We ran PBE0-D3(BJ)//ωB97X-D3(BJ) on the gas-phase dissociative ionization e⁻ + TaCl2(NMe2) → TaCl2⁺ + NMe2 + 2 e⁻ (remark: not checked against measurements; a ground state's spin is unsure) and found that its thermochemical threshold Eth(0 K) is 11.64 eV.
When the reaction Hf(NMe2)4 → Hf(NMe2)3* + NMe2* (Hf(NMe2)4 = tetrakis(dimethylamido)hafnium) at a full inhibitor layer of 3-hexyne (bound by hexyne → C6H9* + ½ H2; 3.0 per nm²), less one molecule per cell, on bare Pt(111) (1.67 nm² cell) is calculated with r2SCAN+rVV10 (remark: not checked against measurements; an unconfirmed saddle), the ΔE‡ relative to the separated reactants is 0.52 eV, the activation energy from the adsorbed state is 1.66 eV and the shift of the transition-state energy by the inhibitor, inhibited less uninhibited surface, each at its best site is 3.90 eV.
We ran r2SCAN+rVV10 on rescaled rev-vdW-DF2 geometries on Sc substituting for one Mo atom at a depth of 3.1 Å in Si-terminated tetragonal MoSi2(112) (remark: the same calculation in rev-vdW-DF2 missed its lab check on pure metals) and found that its Sc-for-Mo substitution energy vs. solid scandium and molybdenum is 0.85 eV and its seg. energy (ref. like site at depth 5.0 Å, negative favors this site) is -0.87 eV.
When the reaction Hf(OtBu)4 → Hf(OtBu)3* + OtBu* (Hf(OtBu)4 = tetrakis(tert-butoxo)hafnium) at a full inhibitor layer of aniline (bound by aniline → C6H6N* + ½ H2; 1.9 per nm²), less one molecule per cell, on Ru(0001) (clean surface) (1.57 nm² cell) is calculated with r2SCAN+rVV10, the Bader atomic charge of the Ru atom taking part in the reaction, at the transition state is 0.22 e, the Bader atomic charge of the Hf atom taking part in the reaction, at the transition state is 2.41 e and the Bader atomic charge of the O atom taking part in the reaction, at the transition state is -1.11 e.